DFT results

Within transition-state theory on optB88-vdW//r2SCAN+rVV10, the reaction [C4H9S]* + Hf(NMe2)4 → NMe2* + [C4H9S]Hf(NMe2)3 (Hf(NMe2)4 = tetrakis(dimethylamido)hafnium) at a full inhibitor layer of butanethiol (bound by BuSH → C4H9S* + ½ H2; 5.9 per nm²) on bare molybdenum(110) (surface cell area 1.54 nm², p = 10 Pa) (remark: not checked against measurements; an inhibitor lifts off the surface, over an unknown barrier; from a constrained structure, not a true saddle; with estimated vibrations) is found to have a log10 k_fwd (k_fwd in s⁻¹, adsorbed reactant) at 250 °C of -54.0.